HSE06+D3 predicts that hafnium zirconium iodide (HfZr3I8) (R3m) has a D_calc of 6.617 g/cm^3, a nearest-neighbor distance averaged over all atoms of 2.892 angstrom, an a-axis lattice constant of 7.513 angstrom, a unit-cell edge length c of 22.60 angstrom and a mean bond length between the I site and its 3 nearest neighbours of 2.901 angstrom.